Calculated properties

Calculations on orthorhombic Cu2FeSe4Sn (Fmm2) with GGA-PBE yield a lattice parameter a of 8.148 angstrom, a lattice parameter b of 8.156 angstrom, a lattice parameter c of 11.35 angstrom, a density of 5.438 g/cc, an average nearest-neighbor distance of 2.449 angstrom and a min. Se–1NN distance of 2.411 angstrom. In the lab, Cu2FeSe4Sn (tetragonal, I-42m) shows a density of 5.63 g/cm³ (X-ray density).